First-principles data

* BaCuBiTe3 in P21/m: optB88-vdW calculated Eg 0.58 eV
* Sb1 Zn2 in P6_3/mmc, no. 194: HSE12s calculated Eg 0.00 eV
* Br1 K1 O6 Pd1 in P312, no. 149: HSE06 calculated Eg 3.24 eV
* Na2CdZrO4 in I-4: HSE06 calculated Eg 4.11 eV
* Hf3Ta3Sn2 in R32: HSEsol calculated Eg 0.00 eV
* Mo1 S2 Se2 Sn1 in P3m1, no. 156: HISS calculated Eg 0.00 eV
* Hg3S2Te in P63mc: HSE06 calculated Eg 0.00 eV
* Ca1 I1 O6 Tl1 in P312, no. 149: RS-DDH+SOC calculated Eg 4.15 eV